Calculated properties

Within HSE06, the Ge(Al)–La(Al) pair in sapphire (aluminum oxide) (charge 0, spin 1/2, about C1 symmetry, nucleus: Ge with 6 O at 1.94 to 2.15 Å, part of the defect and with the most spin) (remark: this charge is never the stable one; the isotropic part lacks core polarization) is found to have a smallest-magnitude principal value of the ⁷³Ge hyperfine tensor of -1500 MHz, a germanium-73 hyperfine tensor eigenvalue with the middle absolute value of -1501 MHz and a ⁷³Ge principal hyperfine coupling constant (largest in magnitude) of -1511 MHz.